DFT results

Formula, Case, Functional, Remark, Result
gaseous Cu2(C10H17N2)2 in the saturated vapor over solid Cu2(C10H17N2)2 (C10H17N2 has SMILES CC1(C)CC2CC(C)(C)[N-]C2=N1), "molecular crystal, space group Pbca, 4 formula units per primitive cell", PBE0-D4//rev-vdW-DF2, "the same calculation in rev-vdW-DF2 missed its lab check on differences between like compounds; melting and decomposition are ignored; this method overstates metal-organics' vapor pressures, on average over tenfold", mole fraction at T(P_vap = 1 Torr) 1
O vacancy near the interface of SiO2 on Si0.75Ge0.25(001) strained to Si, "5.7 Å into the amorphous SiO2 from interface 1, total charge 0, reaction: Si-Si + H2O → Si-OH + H-Si", HSE06 + transition-state theory with a kT/h prefactor, one path at one site in one model; not checked against measurements, "log10(kf/s⁻¹) with zero-point energy correction at 125 °C -3.4; log10(kf/s⁻¹) with zero-point energy correction at 400 °C 3.5; log10(k_reverse [s⁻¹]) at 125 °C, incl. ZPE -26.4; log10(k_reverse [s⁻¹]) at 400 °C, incl. ZPE -10.1"
p(2×2) asymmetric-dimer reconstruction of clean Si(100), "surface Si atom (bonded to 3 Si, and to Cl of the adsorbate; 0.3 Å below the adsorbate-free surface's top heavy atom; one of 2 alike) beside reacted SOCl2 (split into OS (on Si) and 2 × Cl (on Si)), coverage = 0.85/nm2", r²SCAN+rVV10, other products may be lower, shortest Si–Si bond 2.35 Å; maximum Si–Si bond length 2.42 Å; surface–adsorbate Si–Cl bond length 2.07 Å
F-substituted monolayer MoS2 with 5.7 S atoms per nm² replaced, 1.40 nm² slab cell, HSE06//r²SCAN+rVV10, "a rebuilt layer, which a real surface needn't reach", "vacuum level shift relative to the unmodified surface, referenced to the electrostatic potential deep in the slab -0.24 eV"
zinc-blende AlAs, "substitutional P impurity at the As site, neutral charge state", PBEsol (partly with r²SCAN force constants) + T-matrix and Boltzmann transport, the same calculation in r2SCAN missed its lab check, "lattice thermal conductivity at room temperature for a defect concentration of 1 × 10¹⁷ cm⁻³ 70.5 W/(m·K); κph (T = 300 K, n_def = 1 × 10¹⁸ cm⁻³) 70.1 W/(m·K); phonon contribution to the thermal conductivity at room temperature with 1 × 10¹⁹ defects per cm³ 66.9 W/(m·K); κ_latt(300 K) at a defect concentration of 1×10²⁰ cm⁻³ 50.8 W/(m·K); κL at room temperature with 1 × 10²¹ defects/cm³ 24.1 W/(m·K)"
wurtzite Al0.75Sc0.25N with 8.33% La on the cation sublattice, "zero external stress, random alloy modelled by one Al32Sc12La4N48 SQS, no domain walls", r²SCAN+rVV10, not checked against measurements, piezoelectric constant e33 2.26 C/m2; piezoelectric constant e31 -0.65 C/m2; piezoelectric constant e15 -0.44 C/m2; effective e31 of a clamped film -1.79 C/m2
the gas-phase reaction SnFCl3 → SnCl3 + F, -, a collision-limit estimate on PBE0-D3(BJ), not checked against measurements, log10 of an upper bound on the high-pressure rate constant in s⁻¹ at 200 °C -30.5; log10 of an upper bound on the high-pressure rate constant in s⁻¹ at 300 °C -22.2; log10 of an upper bound on the high-pressure rate constant in s⁻¹ at 400 °C -16.3
bare (-111) surface of monoclinic ZrO2, "Cl atom (bonded to 2 Zr of the surface) of reacted AlCl3 (split into AlCl2 (on O and Zr) and Cl (on Zr)), coverage = 0.75/nm2", HSE06 ΔSCF on r²SCAN+rVV10 geometries, not checked against measurements; other products may be lower, "EB(Cl 2p3/2) − EB(Cl 2p3/2, Cl bonded to Al in AlCl3 gas) -3.14 eV"
"Al2O3 (amorphous, 7.2 surface OH per nm²)", "Ti atom (bonded to 4 Cl, and to 2 O of the surface) of intact adsorbed TiCl4, coverage = 0.90/nm2", r²SCAN ΔSCF on r²SCAN+rVV10 geometries, "not checked against measurements; one small patch, and a learned potential made the glass; the surface is metastable, as it has a lower form; less sure for a transition metal in a compound", "Ti 2p3/2 CLS in the initial-state approximation, relative to Ti bonded to 4 Cl in an isolated TiCl4 molecule -0.41 eV"
gaseous XeF3, name: xenon trifluoride, ωB97M-V//ωB97X-D3(BJ), spin-contaminated, "ΔE_relax (cation, neutral geometry → cation geometry) -1.67 eV"
"indium zinc oxide (amorphous, 1 In per 1 Zn)", "H atom (neighbours Zn at 1.82 Å (which has 4 O), Zn at 1.82 Å (4 O); nearest O at 2.35 and 2.65 Å) at interstitial H (charge 0; as H on metal; nearest metals Zn at 1.8 Å, Zn at 1.8 Å, Zn at 2.9 Å, Zn at 3.1 Å and In at 3.6 Å)", HSE06 on r²SCAN geometries, a learned potential made the glass; this form is never the stable one in HSE06, local s spin magnetization inside the PAW sphere 0.223 electrons
β-Si3N4(0001) surface terminated with 6.0 OH nm⁻² and 6.0 NH nm⁻², "reaction O-H* + Mo(MeCp)(CO)2(NO) → O-Mo(CO)2(NO)* + MeCpH (Mo(MeCp)(CO)2(NO) = dicarbonyl(methylcyclopentadienyl)(nitrosyl)molybdenum), in-plane cell area 1.50 nm²", ωB97M-V//r²SCAN+rVV10, r2SCAN+rVV10 missed its lab check on barriers; a higher saddle may lie on the way; an unconfirmed saddle; the slab has a lower form, activation barrier relative to the adsorbed state 1.85 eV; ΔE‡ relative to the separated reactants 0.97 eV